crystal, space group, theory, elastic constant C13 [GPa], elastic constant C33 [GPa], elastic constant C44 [GPa], largest atomic spin magnetic moment [μB], ν_H, longitudinal wave speed c_L in a polycrystal [km s⁻¹]
Nb2Mn3Ge, P63/mmc, PBEsol, 148.3, 405.9, 92.89, 1.037, 0.315, 6.397